Calculated properties

With r2SCAN+U+rVV10, we obtain for the (01-1) surface plane of lithium dimolybdate (space group P-1) a surface formation energy of 0.55 J m⁻².
With DFT-PBEsol, we obtain for the (211) surface plane of A15 Mo3Al a surface formation energy of 3.19 J m⁻².
Calculations on the (130) surface plane of MgAl4As4Te (space group Cmc21) with r2SCAN+rVV10 yield a surface formation energy of 0.74 J m⁻².
With DFT-r2SCAN, we obtain for the (001) surface plane of NbSiSb (space group P4/nmm) a surface formation energy of 0.88 J m⁻².
Calculations on the (111) surface of K3Ge13Si4 (space group Fd-3m) with DFT-r2SCAN yield a surface formation energy of 0.37 J m⁻².
Calculations on the (01-12) surface plane of KBa6CaBi3Te3 (space group R3) with r2SCAN+rVV10 (remark: may be polar) yield a surface formation energy of 0.64 J m⁻².
With DFT-r2SCAN, we obtain for the (131) surface plane of Zr2Ni3Si4 (space group Cmce) (no spin) a surface formation energy of 2.00 J m⁻².
With DFT-r2SCAN, we obtain for the (132) surface plane of Zn3SeS2 (space group Imm2) a surface formation energy of 0.50 J m⁻².
With DFT-r2SCAN, we obtain for the (051) surface of Ni3GaSi5 (space group Imm2) (no spin) a surface formation energy of 1.38 J m⁻².
With DFT-r2SCAN, we obtain for the (211) surface of Nd2Zr2O7 (space group Fd-3m) a surface formation energy of 1.80 J m⁻².
Calculations on the (130) surface plane of B5AsP4 (space group I-4) with r2SCAN+rVV10 yield a surface formation energy of 2.33 J m⁻².
Calculations on the (21-30) surface plane of Nb3TeS3 (space group P63/m) with r2SCAN+rVV10 yield a surface formation energy of 0.83 J m⁻².